Calculated properties

MACE-MPA-0 (machine-learned potential) predicts that Co$_{3}$Rh (R$\bar{3}$m) has a single-crystal elastic constant C44 of 92.83 GPa, a ν (Hill average) of 0.277, an aggregate compressional wave velocity V$_{P}$ of 6.078 km/s, a speed of sound (shear waves, polycrystal) of 3.377 km/s and a Debye characteristic temperature from elastic data of 488.6 K.
EAM (force field) gives Co2NiCu (P-6m2) a single-crystal elastic constant C44 of 53.91 GPa, a ν (Hill average) of 0.316, an aggregate compressional wave velocity V$_{P}$ of 5.268 km/s, a speed of sound (shear waves, polycrystal) of 2.730 km/s and a Debye characteristic temperature from elastic data of 405.8 K.
SevenNet-0 (machine-learned potential) gives CaSrNF (R3m) a single-crystal elastic constant C44 of 18.96 GPa, a ν (Hill average) of 0.312, an aggregate compressional wave velocity V$_{P}$ of 4.979 km/s, a speed of sound (shear waves, polycrystal) of 2.603 km/s and a Debye characteristic temperature from elastic data of 332.6 K.
PET-OMat-S (machine-learned potential) gives GaAl$_{2}$As$_{3}$ (I$\bar{4}$m2) (in the unit cell of GaAl$_{2}$P$_{3}$) a single-crystal elastic constant C44 of 51.38 GPa.